DFT results

| Crystal | Symmetry | System | Functional | V/N [Å3/atom] |
|---|---|---|---|---|
| RuVO4 | P21/c | -1% biaxial strain in the (001) plane | PBEsol | 9 |
| Pd2LaSi3 | P6/mmm, no. 191 | - | PBEsol | 17 |
| Ti2SrBaO6 | Imm2, no. 44 | biaxially strained by -1.5% in the (001) plane | PBEsol | 12 |
| Au2In2O3S3 | C2, no. 5 | biaxially strained by -2% in the (100) plane | SevenNet-0 (machine-learned potential) | 19 |